First-principles data

Compound	Symmetry	System	Functional	Remark	Result
Co4Mn	I4/m, tetragonal	-	r²SCAN+SOC	-	N(E) within ~0.2 eV of E_F 0.667 states/eV per atom; highest spin moment of any atom 3.496 μB; largest orbital moment magnitude on any atom 0.073 μB
Zn5Cd2S5Te2	R3m, rhombohedral	-	HSE06	-	lattice parameter along the a axis 4.078 Å; c lattice constant 70.07 Å
HfSrP2	R3m, rhombohedral	(11-20) facet, d_slab = 7.6 Å	HISS	doubtful: it includes the strain energy of another functional's geometry	surface energy γ 0.98 J/m²
NiCo	P-3m1, trigonal	neutral Ni monovacancy, 36-atom simulation cell	PBEsol	doubtful	total spin moment m_s of the cell 40.62 μB
SnCuSb	P3m1, trigonal	-	r2SCAN	-	incompressibility 28 GPa
Cu4Ni5	I4/mmm, tetragonal	-	EAM (force field)	-	polycrystalline shear modulus in the Voigt-Reuss-Hill approximation 76.43 GPa; Young's modulus E in the Hill approximation 195.5 GPa; C11 271.4 GPa; C12 53.23 GPa; C13 118.2 GPa; C33 206.6 GPa
Ti4N	Cmmm, orthorhombic	neutral Ti monovacancy (15-fold site), in the titanium-rich limit, using a cell of 30 atoms	HSE06	doubtful: it includes the strain energy of another functional's geometry	formation energy 4.48 eV
Nb2MoSi2	P4/mbm	neutral C interstitial, 30-atom cell	MS0	-	N(E) within ~0.4 eV of E_F 0.621 states/eV per atom
FeKSSe	P2, monoclinic	neutral S monovacancy, 32-atom simulation cell	r²SCAN+rVV10	-	total spin moment m_s of the cell 0.000 μB; highest spin moment of any atom 3.380 μB
MgBe2N2	P-3m1	(10-11) surface, 9.1 Å film	TASK	-	valence band maximum below the vacuum level 3.77 eV
Mg3Zr2	R-3m	-	r2SCAN	-	lattice parameter along the a axis 3.227 Å; c lattice constant 38.81 Å
Zn5Cu4Rh	P4/mmm, tetragonal	-	PBEsol	-	atomic volume 12.5 Å3/atom
Fe2Ir5Ni2	C2/m	(100) surface, 10.5 Å film	PBEsol	not the ground state	surface energy γ 3.56 J/m²
CrMgP2O7	C2, monoclinic	neutral O monovacancy (site 4 of 4), 33-atom simulation cell	r²SCAN+rVV10	-	total spin moment m_s of the cell 12 μB; highest spin moment of any atom 3.347 μB
monoclinic MoZnO4	-	P-for-Zn substitution, 1/4 substitution	HSE06	-	substitution energy E_sub 0.28 eV
BaI2O6	C2/c, monoclinic	S-for-O substitution (site 3 of 3), 1/24 substitution	RS-DDH	-	computed largest energy gap near the Fermi level 5.256 eV; computed energy gap between occupied and unoccupied states 5.256 eV